- monoclinic YAs₃O₉ (#9): r²SCAN distance to the convex hull 46 meV atom⁻¹, cohesive energy Ec 4.76 eV per atom, density ρ 3.60 g cm⁻³